Computed values

## MgCdZn2O4 (space group Cm)
PBEsol results
cell parameter a: 12.21 Å
lattice constant b: 3.319 Å
lattice constant c: 5.768 Å
ρ_calc: 5.338 g cm⁻³
avg. NN distance rNN: 1.999 Å
conventional unit-cell parameter β: 118.0 degrees

## TiCl3, sheet
PBE results
cell parameter a: 6.090 Å
thickness t measured between outermost atomic centres: 2.814 Å

## B2 CoAl (space group Pm-3m)
PBEsol results
cell parameter a: 2.823 Å
ρ_calc: 6.345 g cm⁻³
avg. NN distance rNN: 2.444 Å
average distance between Co and its 8 nearest neighbours: 2.444 Å
lab value: a = 2.88 Å (β, B2, CsCl type, phase in Co-Al-W alloys), density = 6.14 g/cm³ (B2, from lattice parameters)

## BiSb3Se3Te3 (space group Cm)
r2SCAN+D3(BJ) results
cell parameter a: 7.251 Å
lattice constant b: 4.182 Å
lattice constant c: 20.14 Å

## Sn5C4Ge (space group R3m)
r2SCAN results
cell parameter a: 3.686 Å
lattice constant c: 46.39 Å
ρ_calc: 6.520 g cm⁻³
avg. NN distance rNN: 2.231 Å
shortest interatomic distance: 2.191 Å

## AuInSe2, isolated sheet
PBE results
cell parameter a: 4.358 Å
thickness t measured between outermost atomic centres: 3.738 Å

## SnWO5 (space group Pm), Ta-for-W substitution (Ta_W) (site 1 of 2), 1-in-4 replacement
r2SCAN results
cell parameter a: 6.303 Å
lattice constant b: 3.808 Å
lattice constant c: 7.518 Å
mean dopant-site bond length (CN = 6): 2.003 Å
volume change per atom: 0.625 %

## YCI (space group C2/m), Sc-for-Y substitution (Sc_Y), with 25% scandium
r2SCAN+D3(BJ) results
cell parameter a: 7.177 Å
lattice constant b: 3.840 Å
lattice constant c: 10.39 Å
mean dopant-site bond length (CN = 5): 2.500 Å
volume change per atom: -2.933 %

## HfZr2N3 (space group P-3m1), F substituting for N (next to 6 Zr), 8.33% F
LDA results
cell parameter a: 3.193 Å
lattice constant c: 7.862 Å
mean dopant-site bond length (CN = 6): 2.391 Å
volume change per atom: 0.965 %

## CaCd5O6 (space group C2/m), S-for-O substitution (S_O) (next to 2 Ca and 4 Cd), 1-in-12 replacement
PBE results
cell parameter a: 17.80 Å
lattice constant b: 3.469 Å
lattice constant c: 5.934 Å
mean dopant-site bond length (CN = 6): 2.577 Å
volume change per atom: 4.589 %

## HfTiSi2 (space group P2_1/m), Al-for-Si substitution (Al_Si) (next to 4 Hf, 2 Si and 3 Ti), with 12.5% aluminum
PBE results
cell parameter a: 5.185 Å
lattice constant b: 3.719 Å
lattice constant c: 6.789 Å
mean dopant-site bond length (CN = 9): 2.691 Å
volume change per atom: 1.588 %

## Pt3Zn3Al2 (space group Pm)
r2SCAN results
cell parameter a: 5.327 Å
lattice constant b: 4.085 Å
lattice constant c: 5.330 Å